ScNi6As4 [P-6m2] / DFT (r2SCAN) / unscreened Drude plasma frequency ħω_p: 3.27 eV / unscreened plasma energy (minimum over polarisation directions): 2.93 eV / lowest plasmon energy ħω_pl: 19.36 eV / solar absorptivity of the opaque material: 46 % / visible light transmittance of a 10 nm film: 29 % / width of the hyperbolic region: 0.00 eV
Na10Be4Si4O17 [P-43m] / DFT (r2SCAN) / ratio of bulk modulus to shear modulus: 1.93 / longitudinal elastic wave velocity (v_l): 6.73 km s⁻¹ / v_t: 3.73 km s⁻¹ / mean sound velocity v_m: 4.15 km s⁻¹ / Debye characteristic temperature: 557 K / minimum lattice thermal conductivity κ_min: 1.6 W m-1 K-1
Nb5SnGe2 [I4/mcm] / DFT (r2SCAN) / volume-normalised absorption cross-section of a small spherical particle in water over 400–700 nm: 14 μm²/μm³ / volume-normalised absorption cross-section of a small spherical particle in water over 700–1350 nm: 5.3 μm²/μm³
BaNi2Sb2 [I4/mmm] / DFT (r2SCAN) / volume-normalised absorption cross-section of a small spherical particle in water over 400–700 nm: 23 μm²/μm³ / volume-normalised absorption cross-section of a small spherical particle in water over 700–1350 nm: 7.6 μm²/μm³
Na3Sc2(BO3)3 [R-3c] / DFT (r2SCAN) / electron effective mass for density of states calculations: 0.62 m_0 / effective density of states at the conduction band edge at 300 K: 1.2e+19 cm⁻³ / splitting between the lowest and second-lowest conduction bands: 0.80 eV / effective hole mass: 2.3 m_0 / m_dh*: 2.3 m_0 / N_v at 300 K: 8.8e+19 cm⁻³
ZrAlB4 [P6/mmm] / DFT (r2SCAN) / average QTAIM atomic volume of Zr: 12.3 Å^3 / average QTAIM atomic volume of Al: 4.2 Å^3 / average QTAIM atomic volume of B: 10.0 Å^3
Ba3Ag2Au4 [C2/m] / DFT (r2SCAN) / PDOS(E_F) of barium 5d orbitals per eV per atom of Ba: 0.39 / PDOS(E_F) of silver 4d orbitals per eV per atom of Ag: 0.022 / PDOS(E_F) of gold 5d orbitals per eV per atom of Au: 0.034
YScW4 [F-43m] / DFT (r2SCAN) / optical reflectivity R at 450 nm: 60 % / optical reflectivity R at 550 nm: 63 % / optical reflectivity R at 633 nm: 57 % / optical reflectivity R at 650 nm: 56 %
Nb2MnCo9 [P4/mmm] / DFT (r2SCAN) / d_NN(Co–Co): 2.54 Å / distance between the nearest manganese and cobalt atoms: 2.54 Å / distance between the nearest niobium and cobalt atoms: 2.54 Å
ScHf2ZnN [P4/mmm] / DFT (r2SCAN) / unscreened Drude plasma frequency ħω_p: 4.03 eV / lowest plasmon energy ħω_pl: 10.23 eV / solar absorptivity of the opaque material: 50 % / visible light transmittance of a 10 nm film: 23 % / width of the hyperbolic region: 0.00 eV / mean ε2 over 800–2500 nm (interband only, no Drude term): 8.9
ordered CaMg0.5Zn1.5 [P63/mmc] / DFT (r2SCAN) / width of the hyperbolic region: 0.00 eV / mean ε2 over 800–2500 nm (interband only, no Drude term): 44
C12H8O2N4 [C2/m] / r²SCAN+rVV10 shifted to the HSE06 gap / calculated absorption edge offset above E_g: 0.37 eV / photon energy at which the direct absorption coefficient reaches 10 μm⁻¹: 2.73 eV / direct optical absorption coefficient α at λ = 589 nm: 0.00 per μm / photovoltaic efficiency limit of a 0.5 μm film from direct optical transitions: 11.2 %
Tl2Co3ScF12 [C2/m] / r²SCAN+U / PDOS(E_F) of thallium 6s orbitals per eV per atom of Tl: 0.007 / PDOS(E_F) of thallium 6p orbitals per eV per atom of Tl: 0.014 / PDOS(E_F) of cobalt 3d orbitals per eV per atom of Co: 2.37 / PDOS(E_F) of scandium 3d orbitals per eV per atom of Sc: 0.015 / PDOS(E_F) of fluorine 2p orbitals per eV per atom of F: 0.11
Au2AgSn [Pmmn] / DFT (r2SCAN) / unscreened Drude plasma frequency ħω_p: 6.07 eV / unscreened plasma energy (minimum over polarisation directions): 5.68 eV / lowest plasmon energy ħω_pl: 10.74 eV / localised surface plasmon Q factor (−ε_1/ε_2) for 633 nm light: 0.57 / solar absorptivity of the opaque material: 29 % / visible light transmittance of a 10 nm film: 16 %
NiGa [C2/m] / DFT (r2SCAN) / average Bader charge of Ni: -0.35 e / average Bader charge of Ga: 0.35 e
Cu4SnP10 [R3m] / DFT (r2SCAN) / electron effective mass for density of states calculations: 0.22 m_0 / effective density of states at the conduction band edge at 300 K: 2.6e+18 cm⁻³ / splitting between the lowest and second-lowest conduction bands: 0.83 eV / effective hole mass: 0.58 m_0 / m_dh*: 0.55 m_0 / N_v at 300 K: 1e+19 cm⁻³